Calculated properties

1. Ba2Cd(BO3)2 (C2/m), at 300 K: r²SCAN 50% thermal conductivity accumulation frequency 47 1/cm, 90% thermal conductivity accumulation frequency 189 1/cm